crystal	space group	method	result
NaAg$_{3}$S$_{2}$	Fd$\bar{3}$m, no. 227	r²SCAN+rVV10	net magnetization 0.00 μB per atom
TlCuTe	P4/nmm, no. 129	PBE	volume 27.6 Å3/atom